| formula | space group | case | functional | calculated E_g [eV] |
|---|---|---|---|---|
| Co4 Ge1 Mn3 | I4/mmm | +1.6% biaxial strain in the (100) plane | PBEsol+DMFT | 0.00 |